Simulation summary

r²SCAN with spin–orbit coupling gives LiGe2O6As in C2/c, monoclinic a spin-splitting energy ΔE (VB) of 0.00 meV, a valence-band spin-splitting strength αv of 0.00 eV Å, a conduction-electron spin splitting of 0.00 meV and a linear spin-splitting coefficient of the conduction band of 0.00 eV Å.
r2SCAN meta-GGA gives LaTaIr2Al in I-4m2 a second-order elastic constant C11 of 172 GPa, a second-order elastic constant C12 of 149 GPa, a second-order elastic constant C13 of 142 GPa, a second-order elastic constant C33 of 198 GPa, a second-order elastic constant C44 of 16.3 GPa and a second-order elastic constant C66 of 34.5 GPa.
r2SCAN meta-GGA predicts that zirconium iridium arsenide (Zr6IrAs2) in P-62m, hexagonal has a bare intraband plasma frequency ħω_p of 3.39 eV, a lowest unscreened intraband plasma energy over electric-field directions of 2.46 eV, a lowest plasmon energy of 18.26 eV, a negative of the ratio of the real to the imaginary part of the permittivity at 633 nm of 0.10, a solar-weighted absorptance of an optically thick sample of 42 % and a luminous transmittance T_lum for a 10 nm thin film of 22 %.
r2SCAN meta-GGA gives Ta8Nb2Au intermetallic in C2/m, monoclinic a second-order elastic constant C11 of 270 GPa, a second-order elastic constant C12 of 166 GPa, a second-order elastic constant C13 of 162 GPa, a second-order elastic constant C22 of 276 GPa, a second-order elastic constant C23 of 161 GPa and a second-order elastic constant C33 of 268 GPa.
r2SCAN meta-GGA predicts that AgAl2 intermetallic in P-3m1, trigonal has a NN Ag–Al separation of 2.76 Å.
r2SCAN meta-GGA gives scandium tantalum ruthenium boride (Sc3Ta3Ru10B4) in Amm2, orthorhombic an E_form of -0.64 eV atom⁻¹.
r2SCAN meta-GGA gives Ta2MnRu intermetallic in P4/mmm, tetragonal a second-order elastic constant C11 of 454 GPa, a second-order elastic constant C12 of 158 GPa, a second-order elastic constant C13 of 182 GPa, a second-order elastic constant C33 of 434 GPa, a second-order elastic constant C44 of 100 GPa and a second-order elastic constant C66 of 98.8 GPa.
GW (G₀W₀@r²SCAN) gives bismuth indium tin selenide (Bi3InSn2Se8) in C2/m, monoclinic a calculated smallest direct gap of 0.85 eV, a Z(VBM) of 0.76 and a quasiparticle residue at the bottom of the conduction band of 0.78.